{"formula": "free-standing ZrO2 slab (parent phase: cubic Fm-3m, orientation: (110), cation layers: 8)", "case": "with 2 H2O taken up on each face per 36 Å² cell", "xc": "one-shot HSE06 on r2SCAN+rVV10 orbitals and geometries", "remark": "not checked against measurements; the film left that phase as it relaxed, and what it became depends on the search; sensitive to the arrangement of H; the k-mesh can miss a band edge", "ionisation energy (mean of both faces) [eV]": 6.95, "electron affinity averaged over both surfaces [eV]": 1.23, "calculated VBM–CBM gap (counting any surface states) [eV]": 5.72}
{"formula": "unsupported (100) nanosheet comprising 6 cationic layers of antipolar Pbca-Hf0.5Zr0.5O2", "case": "indexed on a 10.0 × 5.2 × 5.1 Å cell, Hf and Zr in alternate planes, bare", "xc": "one-shot HSE06 on r2SCAN+rVV10 orbitals and geometries", "remark": "this method missed its lab check; the k-mesh can miss a band edge", "mean bulk-based ionization potential (IP) of the top and bottom surfaces [eV]": 8.60}
{"formula": "unsupported (001) nanosheet comprising 4 cationic layers of orthorhombic Pca21-HfO2", "case": "polar axis c, bare, faces named by its polarization as cut", "xc": "one-shot HSE06 on r2SCAN+rVV10 orbitals and geometries", "remark": "not checked against measurements; the film left that phase as it relaxed, and what it became depends on the search; the k-mesh can miss a band edge", "IE (positive polar face) [eV]": 8.00, "ionisation potential at the negatively polarised face [eV]": 8.00, "χ (P⁺ surface) [eV]": 2.25, "electron affinity (negative polarization face) [eV]": 2.25, "calculated VBM–CBM gap (counting any surface states) [eV]": 5.76}